Simulation summary

## TiSi (space group Pnma), (011) surface, outer planes as cut: Ti2/Ti2/Si2/Si2 at depths of 0.0/0.7/1.5/2.1 Å, axes: 6.5 × 3.6 × 5.0 Å
r2SCAN+rVV10//rev-vdW-DF2 results
remark: not checked against measurements
surface energy (at mid-range chemical potentials): 3.32 J/m2

## amorphous Si3N4 with 4.3 NH2 and 4.3 NH per nm², bis(ethylcyclopentadienyl)ruthenium adsorbed on a full inhibitor layer of pivalic acid (bound by tBuCOOH + NH2* → C5H9O2* + NH3; 3.4 per nm²), 1.16 nm² cell
HSE06-D3(BJ)//r2SCAN+rVV10 results
remark: not checked against measurements; one patch of a glass that a learned potential made; the slab has a lower form
molecular adsorption energy (negative if bound): -0.64 eV